Calculated properties

PBEsol predicts that Ge5Si3 (P3m1) (at 1 GPa) has a volume per atom of 21 Å3/atom.
r2SCAN gives AuAg$_{2}$Sn (P-6m2) a volume per atom of 20 Å3/atom.
PBE predicts that Pt$_{2}$GeSi (Pmn2$_{1}$) has a volume per atom of 16 Å3/atom.
SevenNet-l3i5 (machine-learned potential) gives Zn4WO7 (F-43m) (+2% biaxial strain in the (111) plane) a volume per atom of 14 Å3/atom.
SevenNet-l3i5 (machine-learned potential) predicts that TiMoN2 (P63/mmc) has a volume per atom of 10 Å3/atom.
PBEsol predicts that HfVO$_{4}$ (P2$_{1}$) (spin-restricted) has a volume per atom of 10 Å3/atom.
r2SCAN predicts that Ga$_{3}$AlN$_{4}$ (P3m1) (under biaxial strain of +3% in the (0001) plane) has a volume per atom of 12 Å3/atom.
PET-OMat-S (machine-learned potential) predicts that CoNi4Cu5 (P-6m2) (at 20 GPa) has a volume per atom of 10 Å3/atom.